Computed values

| Formula | Symmetry | Method | Result |
|---|---|---|---|
| CaY2ZrAs4 | P2/m | r2SCAN meta-GGA | real part of the dielectric constant at a wavelength of 633 nm 8.7; imaginary part of the relative permittivity at 633 nm 12 |
| GaZnAg<sub>2</sub> | #225 | r2SCAN meta-GGA | mean atoms-in-molecules (AIM) basin volume for Ag 17.9 Å3; mean atoms-in-molecules (AIM) basin volume for Zn 13.4 Å3; mean atoms-in-molecules (AIM) basin volume for Ga 15.2 Å3 |
| C<sub>12</sub>H<sub>11</sub>N<sub>5</sub>O<sub>6</sub>S | #2 | r2SCAN+rVV10 shifted to the HSE06 gap | long-wavelength index of refraction 1.80; high-frequency dielectric constant 3.24; n at 589 nm 1.85; optical birefringence (λ → ∞) 0.262; birefringence value (Δn) at λ = 589 nm 0.307; constringence 19 |
| SrZrPt2Ga2 | P-3m1 | r2SCAN meta-GGA | shear modulus G 34.2 GPa; E-modulus 91.3 GPa; lateral contraction ratio ν 0.33; ρ<sub>calc</sub> 9.40 g/cm³; bulk modulus 84.7 GPa; Ranganathan–Ostoja-Starzewski anisotropy index 0.63 |
| Al<sub>5</sub>Ba | #191 | r2SCAN meta-GGA | N(E<sub>F</sub>) 0.40 per eV per atom |
| TiTe<sub>2</sub> | #166 | r2SCAN+rVV10 | imaginary part of the dielectric constant due to interband transitions at 0.5 eV 6.4; imaginary part of the dielectric constant due to interband transitions at 0.75 eV 22; imaginary part of the dielectric constant due to interband transitions at 1 eV 36; imaginary part of the dielectric constant due to interband transitions at 1.25 eV 13; imaginary part of the dielectric constant due to interband transitions at 1.5 eV 7.5; imaginary part of the dielectric constant due to interband transitions at 2 eV 4.9 |
| BiCaSr | #129 | r2SCAN+rVV10 | elastic stiffness constant C<sub>11</sub> 58.0 GPa; elastic stiffness constant C<sub>12</sub> 19.4 GPa; elastic stiffness constant C<sub>13</sub> 14.7 GPa; elastic stiffness constant C<sub>33</sub> 75.5 GPa; elastic stiffness constant C<sub>44</sub> 20.5 GPa; elastic stiffness constant C<sub>66</sub> 32.4 GPa |
| Mg<sub>2</sub>Ba<sub>2</sub>As<sub>3</sub> | #12 | r2SCAN+rVV10 | shear modulus G 31.7 GPa; E-modulus 77.6 GPa; lateral contraction ratio ν 0.22; ρ<sub>calc</sub> 4.58 g/cm³; bulk modulus 46.5 GPa; Ranganathan–Ostoja-Starzewski anisotropy index 0.12 |
| Ba3Ga2O6 | I4/mmm | r2SCAN meta-GGA | m<sub>h</sub> (∥ ab) 1.0 m_0 |
| Pu<sub>3</sub>PbTl<sub>2</sub>O<sub>12</sub> | #2 | r2SCAN+U | mean atoms-in-molecules (AIM) basin volume for Tl 30.5 Å3; mean atoms-in-molecules (AIM) basin volume for Pb 20.6 Å3; mean atoms-in-molecules (AIM) basin volume for Pu 13.6 Å3; mean atoms-in-molecules (AIM) basin volume for O 15.1 Å3 |
| HfAgCsCl<sub>6</sub> | #163 | r2SCAN+rVV10 | electron mass m* in the basal (ab) plane 3.6 m_0; conduction-band effective mass along c 38 m_0 |
| In<sub>2</sub>Ir<sub>3</sub>V | #123 | r2SCAN meta-GGA | N(E<sub>F</sub>) 0.52 per eV per atom |
| Pd<sub>4</sub>Ti<sub>3</sub>Sb<sub>4</sub> | #121 | r2SCAN meta-GGA | per-atom electron population of the occupied Sb(5p) states 3.7; mean energy of the filled antimony 5p states measured from the valence band edge -2.98 eV |
| Rh7Te | Fm-3m | r2SCAN meta-GGA | real part of the dielectric constant at a wavelength of 633 nm -22; imaginary part of the relative permittivity at 633 nm 36 |
| MnPt2 | I41/amd | r2SCAN meta-GGA | elastic stiffness constant C<sub>11</sub> 292 GPa; elastic stiffness constant C<sub>12</sub> 168 GPa; elastic stiffness constant C<sub>13</sub> 162 GPa; elastic stiffness constant C<sub>33</sub> 284 GPa; elastic stiffness constant C<sub>44</sub> 111 GPa; elastic stiffness constant C<sub>66</sub> 117 GPa |
| MgHfGa6 | P4/mmm | r2SCAN meta-GGA | Hf 5d contribution to N(E<sub>F</sub>) in states per eV per Hf atom 0.66; Ga 4s contribution to N(E<sub>F</sub>) in states per eV per Ga atom 0.10; Ga 4p contribution to N(E<sub>F</sub>) in states per eV per Ga atom 0.22 |
| HfTiNi2 | P21/m | r2SCAN meta-GGA | per-atom electron population of the occupied Hf(5d) states 3.2; barycentre of the filled part of the Hf 5d band referenced to the Fermi energy -2.44 eV; per-atom electron population of the occupied Ti(3d) states 2.9; barycentre of the filled part of the Ti 3d band referenced to the Fermi energy -2.08 eV; per-atom electron population of the occupied Ni(3d) states 8.8; barycentre of the filled part of the Ni 3d band referenced to the Fermi energy -2.51 eV |
| AuPt<sub>2</sub>Mg<sub>4</sub> | #166 | r2SCAN meta-GGA | average partial charge on magnesium by Bader partitioning 1.58 e; average partial charge on platinum by Bader partitioning -2.51 e; average partial charge on gold by Bader partitioning -1.31 e |
| Mn<sub>2</sub>CaO<sub>4</sub> | #63 | r2SCAN+U | per-atom electron population of the occupied Mn(3d) states 4.9; mean energy of the filled manganese 3d states measured from the valence band edge -4.30 eV; per-atom electron population of the occupied O(2p) states 5.2; mean energy of the filled oxygen 2p states measured from the valence band edge -3.94 eV |
| BeTl<sub>2</sub>GeTe<sub>4</sub> | #121 | r2SCAN+rVV10 | electron mass m* in the basal (ab) plane 0.43 m_0; conduction-band effective mass along c 0.99 m_0 |
| YO<sub>4</sub>N | #54 | r2SCAN+rVV10 shifted to the HSE06 gap | refractive index n<sub>a</sub> at 589 nm 1.82; real part of the refractive index for E ∥ b at 589 nm 1.97; RI at 589 nm (along c) 1.82 |
| MnPtSbO6 | C2/c | r2SCAN+U | per-atom electron population of the occupied Mn(3d) states 4.9; mean energy of the filled manganese 3d states measured from the valence band edge -4.01 eV; per-atom electron population of the occupied Pt(5d) states 7.6; mean energy of the filled platinum 5d states measured from the valence band edge -4.08 eV; per-atom electron population of the occupied Sb(5s) states 0.7; mean energy of the filled antimony 5s states measured from the valence band edge -8.69 eV |
| Ni<sub>8</sub>Fe<sub>2</sub>As | #12 | r2SCAN meta-GGA | average partial charge on iron by Bader partitioning 0.46 e; average partial charge on nickel by Bader partitioning -0.08 e; average partial charge on arsenic by Bader partitioning -0.26 e |
| SnIn<sub>2</sub>I<sub>2</sub>Br<sub>2</sub> | #12 | r2SCAN+SOC | valence-band spin splitting Δ<sub>v</sub> 0.00 meV; valence-band linear Rashba/Dresselhaus spin-splitting coefficient 0.00 eV Å; magnitude of the conduction-band spin splitting 0.00 meV; CB spin-splitting coefficient α 0.00 eV Å |
| Tl3La2ScTe6 | C2/m | r2SCAN+rVV10 | per-atom electron population of the occupied Sc(3d) states 1.6; mean energy of the filled scandium 3d states measured from the valence band edge -2.38 eV; per-atom electron population of the occupied Te(5s) states 1.7; mean energy of the filled tellurium 5s states measured from the valence band edge -10.91 eV; per-atom electron population of the occupied Te(5p) states 4.5; mean energy of the filled tellurium 5p states measured from the valence band edge -2.42 eV |
| ScGaGe | Cmmm | r2SCAN meta-GGA | N(E<sub>F</sub>) 0.42 per eV per atom |
| BaTeCl<sub>6</sub> | #12 | r2SCAN+rVV10 | hole effective mass at 11° from [101] 0.37 m_0; hole effective mass along the b axis 0.57 m_0; hole effective mass at 4° from [10−1] 0.75 m_0 |
| Ta<sub>2</sub>Ca<sub>2</sub>O<sub>7</sub> | #12 | r2SCAN shifted to the HSE06 gap | refractive index n at 28° from [100] (λ = 589 nm) 1.80; 589 nm refractive index for polarization 17° off the c-axis 1.81; real part of the refractive index for E ∥ b at 589 nm 1.84 |
| Yb3Co2H12 | P-3m1 | r2SCAN meta-GGA | free-carrier plasma energy without interband screening 0.77 eV; minimum principal-axis bare plasma energy ħω_p,min 0.68 eV; lowest plasmon frequency 14.23 eV; solar absorptance of an opaque sample 80 %; daylight transmittance of a 10 nm film 87 %; hyperbolic bandwidth 0.00 eV |
| Al<sub>12</sub>ZnMg<sub>16</sub> | #217 | r2SCAN meta-GGA | average partial charge on magnesium by Bader partitioning 1.37 e; average partial charge on zinc by Bader partitioning -0.31 e; average partial charge on aluminum by Bader partitioning -1.80 e |
| C12H15FN2O4 | C2 | r2SCAN+rVV10 | mean atoms-in-molecules (AIM) basin volume for C 7.9 Å3; mean atoms-in-molecules (AIM) basin volume for H 5.1 Å3; mean atoms-in-molecules (AIM) basin volume for O 16.4 Å3; mean atoms-in-molecules (AIM) basin volume for N 12.6 Å3; mean atoms-in-molecules (AIM) basin volume for F 15.1 Å3 |
| CeP<sub>5</sub>O<sub>14</sub> | #53 | r2SCAN+U | average partial charge on cerium by Bader partitioning 2.41 e; average partial charge on phosphorus by Bader partitioning 3.88 e; average partial charge on oxygen by Bader partitioning -1.56 e |